{"formula": "rock-salt calcium telluride", "sg": "#225", "xc": "DFT (r2SCAN)", "density [g/cm³]": 4.29, "energy above competing phases [meV/atom]": -1006, "cohesive energy [eV/atom]": 4.10, "observed": "density = 4.33 g/cm³ (B1), cohesive energy = 662 kJ/mol (heats of formation)"}